Simulation summary

compound & symmetry & case & method & remark & result \\
\hline
ZnSiTe3 & R3m & 2D sheet, 3 ML & rev-vdW-DF2 & - & electronic DOS in a window of about ±0.2 eV centered on the Fermi energy 0.473 states/eV per atom \\
Ta2MoReS8 & Cm & 2D sheet, 2 ML & PBE+D3(BJ) & - & electronic DOS in a window of about ±0.2 eV centered on the Fermi energy 0.347 states/eV per atom \\
Ag & Fm-3m & (110) surface, 8.5 Å film & SCC-DFTB (tight binding) & - & electronic DOS in a window of about ±0.2 eV centered on the Fermi energy 0.364 states/eV per atom \\
hcp Ni & P6_3/mmc & (0001) facet, d_slab = 8.0 Å & WC & - & electronic DOS in a window of about ±0.2 eV centered on the Fermi energy 1.976 states/eV per atom; spin polarization ratio near the Fermi energy -82.41 %; largest local spin magnetic moment μ_spin 0.695 Bohr magnetons \\
ordered PdGe0.5Si0.5 & Pmn2_1 & (100) facet, d_slab = 6.9 Å & GGA-PBE & - & electronic DOS in a window of about ±0.2 eV centered on the Fermi energy 0.371 states/eV per atom \\
AlCu & P-6m2 & (11-20) facet, d_slab = 12.4 Å & LDA & - & electronic DOS in a window of about ±0.2 eV centered on the Fermi energy 0.298 states/eV per atom \\
NiAl6 & R-3m & (11-20) facet, d_slab = 4.2 Å & LDA & doubtful & electronic DOS in a window of about ±0.2 eV centered on the Fermi energy 0.618 states/eV per atom \\
Nb & - & (111) facet, d_slab = 17.9 Å & r²SCAN & doubtful & electronic DOS in a window of about ±0.2 eV centered on the Fermi energy 1.299 states/eV per atom \\
NbRuAl2 & I-4m2 & (100) surface, 3.9 Å film & GGA-PBEsol & - & electronic DOS in a window of about ±0.2 eV centered on the Fermi energy 0.967 states/eV per atom \\
NbWCN & P3m1 & (11-20) facet, d_slab = 4.4 Å & r²SCAN & - & electronic DOS in a window of about ±0.2 eV centered on the Fermi energy 0.738 states/eV per atom \\
AuCuSn2 & P-3m1 & - & GGA-PBEsol & - & electronic DOS in a window of about ±0.2 eV centered on the Fermi energy 0.321 states/eV per atom; mean Fermi velocity ⟨v_F⟩ 11.32 10⁵ m/s; G_H 32.21 GPa; isotropic Young's modulus in the Voigt–Reuss–Hill (VRH) scheme 86.69 GPa; single-crystal elastic constant C11 123.8 GPa; single-crystal elastic constant C12 83.42 GPa \\
SrHg & Pm-3m & - & GGA-PBE & - & electronic DOS in a window of about ±0.2 eV centered on the Fermi energy 0.686 states/eV per atom \\
L21 MnAu2Al & - & (110) facet, d_slab = 9.0 Å & PW91 & - & electronic DOS in a window of about ±0.2 eV centered on the Fermi energy 0.450 states/eV per atom; spin polarization ratio near the Fermi energy -29.37 %; largest local spin magnetic moment μ_spin 4.382 Bohr magnetons \\
SbTaSe4 & Cm & - & PBE+D3(BJ) & - & electronic DOS in a window of about ±0.2 eV centered on the Fermi energy 0.338 states/eV per atom \\
TiVGe2Si2 & C2 & - & revPBE & - & electronic DOS in a window of about ±0.2 eV centered on the Fermi energy 0.354 states/eV per atom \\
Ca2AgSi & - & (010) film, about 8 Å thick (on the ordered crystal's own axes) & LDA & - & electronic DOS in a window of about ±0.2 eV centered on the Fermi energy 0.595 states/eV per atom \\